Computed values

Within DFT-r2SCAN, an O atom (bonded to 1 In, 1 Ga and 1 Zn; to 1 In, 1 Ga and 2 Zn without the defect; 3.09 Å from the defect) at an O vacancy (charge +2; the missing O was bonded to 2 In, 1 Ga and 1 Zn; nearest metals Ga at 2.2 Å, In at 2.3 Å, In at 2.6 Å, Zn at 3.7 Å and Zn at 3.7 Å) in amorphous InGaZnO4 of low density (5.53 g/cm³) (remark: such values missed their lab check; a learned potential made the glass; includes a lasting rearrangement of the glass) is found to have a quadrupole coupling C_Q of ¹⁷O of 4.86 MHz and a field-gradient asymmetry η of 0.81.
a free-standing (110) slab of tetragonal (P42/nmc) HfO2 with 6 cation layers (3.6 × 3.6 × 5.2 Å cell setting, -3% equibiaxial strain, adsorbate-free) was studied in r2SCAN on r2SCAN+rVV10 geometries (remark: not checked against measurements; it may have no barrier to the lower form; only metastable), where its surface energy (mean of both faces, relative to the equally strained crystal) equals 1.7 J/m2, its energy relative to the bulk monoclinic (P21/c) phase without strain equals 707.5 meV per cation and its magnitude of the difference between its faces' vacuum levels equals 0.00 eV.
Within ωB97X-D3(BJ), the transition state of the gas-phase oxidative addition Pt(CH3)2(CO)2 + HCl → PtH(CH3)2Cl(CO)2 (singlet path) is found to have a magnitude of the imaginary frequency of 835 cm-1 and a total Hirshfeld charge on the first reactant's atoms of 0.23 e.
Within HSE06 on r2SCAN geometries, an In atom (neighbours O at 2.11, 2.16, 2.18, 2.20, 2.24 and 2.28 Å; nearest metal Ga at 2.95 Å; 4.35 Å from the defect) at an O vacancy (charge +1; the missing O was bonded to 3 Ga; nearest metals Ga at 1.8 Å, Ga at 2.3 Å, Ga at 2.7 Å, Ga at 2.9 Å and Ga at 3.0 Å) in amorphous In-Ga oxide (In:Ga = 1:2) (remark: not checked against measurements; a learned potential made the glass; it may ionize in a larger cell; this method's Ga and In couplings were 30 to 70% too small in two measured radicals; the isotropic part lacks core polarization; this form is never the stable one in HSE06) is found to have an isotropic ¹¹⁵In hyperfine coupling of 73.5 MHz, a principal ¹¹⁵In hyperfine value (smallest in size) of 73.1 MHz, a principal ¹¹⁵In hyperfine value (middle in size) of 73.2 MHz and a principal ¹¹⁵In hyperfine value (largest in size) of 74.2 MHz.
A surface Ti atom (bonded to 8 Si, and to F of the adsorbate; 0.1 Å above the adsorbate-free surface's top heavy atom; one of 2 alike) beside intact adsorbed BF3 on clean C54-TiSi2(001) (coverage 0.64 × 10¹⁴ cm⁻²) was studied in r2SCAN ΔSCF on r2SCAN+rVV10 geometries (remark: its lab check passed, but had no case like this; the thin slab distorts; the surface is metastable, as it has a lower form; its calibration, in a metal, may not carry over), where its core-level Ti 2p3/2 binding energy (from the Fermi level, calibrated to one measured line) equals 454.13 eV.
gaseous n-C4H10 (name: butane) was studied in ωB97M-V//ωB97X-D3(BJ), where its change in the cation's energy on relaxing from the neutral's geometry equals -1.05 eV.
Within r2SCAN+rVV10//rev-vdW-DF2, the dissociation of adsorbed RuO4 into adsorbed RuO3 and O on O-precovered Ru(0001) (9.8 O atoms per nm²) (surface cell area 1.02 nm²) (remark: the same calculation in rev-vdW-DF2 missed its lab check on clean surfaces' barriers; the saddle has no imaginary mode on a rigid slab; the layer rearranges into a higher form than its reference, and a lower one may exist) is found to have an activation barrier from the adsorbed reactant of 0.10 eV, a reverse activation barrier from the separately adsorbed products of 1.22 eV and an energy of the transition state relative to the gas-phase reactant of -2.90 eV.
Within r2SCAN+rVV10//rev-vdW-DF2, the dissociation of adsorbed HCHO into adsorbed CH2 and O on the Co/Si-terminated CoSi(100) surface (remark: not checked against measurements; the slab's lower magnetic state isn't used) is found to have a reaction energy (each species adsorbed separately) of -0.47 eV.
gaseous NiH⁺ (triplet, cation of: nickel monohydride) was studied in ωB97X-D3(BJ), where its Hirshfeld charge on the Ni atom equals 0.96 e, its Hirshfeld charge on the H atom equals 0.04 e, its Hirshfeld spin population on the Ni atom equals 1.85 and its Hirshfeld spin population on the H atom equals 0.15.
Within DFT-HSE06, P_Si-C_Si in quartz (silicon dioxide) (space group P3_221, no. 154) (charge 0, spin 1/2, about C1 symmetry, nucleus: C with 3 O at 1.35 to 1.37 Å, part of the defect and with the most spin) (remark: this charge is never the stable one) is found to have a principal ¹³C hyperfine value (smallest in size) of 410 MHz, a principal ¹³C hyperfine value (middle in size) of 410 MHz, a principal ¹³C hyperfine value (largest in size) of 626 MHz and a core-polarization part of the isotropic ¹³C hyperfine coupling of -73.2 MHz.
Within r2SCAN + Landauer transport, Si substituting for Al at the Σ5 (210)[001] symmetric tilt grain boundary in L12 Al3Sc (0.89 solute atoms per nm²) (remark: this method missed its lab check on pure metals' clean boundaries; may not be converged) is found to have a specific resistance added to the clean boundary's of 0.080 fΩ m², a specific resistance of 1.61 fΩ m², a mean electron reflection probability of 48.2 % and a Landauer conductance per area of 0.2984 ×10¹⁵ S/m².
Within r2SCAN-D4/SMD//B3LYP-D4, the aqueous-phase reaction of F⁻ with Si(SiH3)2(OH)-SiH3 (Si cluster model) that breaks the Si-Si bond (1 M etchant, 6 more waters treated explicitly, associative channel) (remark: this method missed its lab check; no saddle was found, so a constrained structure stands in for it) is found to have a Gibbs energy of the second transition state relative to the separated reactants (Si-Si breaks, 25 °C) of 67.2 kJ/mol.
Within r2SCAN+rVV10, hydroxylated bixbyite In2O3(111) (3.4 bridging OH/nm²) after adsorption of 4.5 HF/nm² (1.78 nm² surface cell) (remark: a rebuilt layer, which a real surface needn't reach; from a provisional projection) is found to have a mean ICOHP of the intact back bonds to In before the modification (surface O bonded to 1 H of the added atoms) of -4.01 eV and a mean ICOHP of the intact back bonds to In after the modification (surface O bonded to 1 H of the added atoms) of -3.18 eV.
The etch step Br2(g) → Br (on 1 O) + Br (on 1 Ti) (Br2 breaking its Br-Br bond) on clean anatase TiO2(101) surface (1.16 nm² surface cell) was studied in r2SCAN+rVV10, where its highest occupied level of the slab (before the step, relative to vacuum) equals -7.85 eV, its lowest unoccupied level of the slab (before the step, relative to vacuum) equals -4.97 eV and its change in the cell's outward dipole (at the transition state, from the surface before the step) equals -0.27 e Å.
The band of the bend of SiH bonded to Ge and two Si (2 modes per cell) at the reacting site after the step Si2H6(g) → Si2H5* + H* (at the two atoms of one dimer (bare Si and bare Ge)) on clean Si(001)-2×1 (2.4 nm² cell) was studied in DFT-PBEsol (remark: not checked against measurements; the product may have lower forms; rough, from few k-points), where its infrared intensity (per cell, summed over both in-plane directions) equals 590 km/mol.
amorphous indium gallium oxide (In:Ga = 1:5 in atomic ratio) with interstitial hydrogen (S6 (180-atom structural model)) was studied in r2SCAN + transition-state theory (remark: a learned potential made the glass; the activation energy is too high, to judge by measurements), where its log10 of the defect's diffusivity in cm²/s (at 100 °C, Fermi level at the conduction band minimum, with trapping at charge -1) equals -22.7, its log10 of the defect's diffusivity in cm²/s (at 200 °C, Fermi level at the conduction band minimum, with trapping at charge -1) equals -18.3, its log10 of the defect's diffusivity in cm²/s (at 300 °C, Fermi level at the conduction band minimum, with trapping at charge -1) equals -15.3 and its log10 of the defect's diffusivity in cm²/s (at 400 °C, Fermi level at the conduction band minimum, with trapping at charge -1) equals -13.2.